{"compound": "2H-tungsten(IV) selenide", "system": "Co interstitial (Coᵢ)", "method": "HSE06 hybrid DFT", "nearest-neighbour Co–Se distance, charge state +1 [angstrom]": 2.29, "nearest-neighbour Co–Se distance, charge state 0 [angstrom]": 2.26}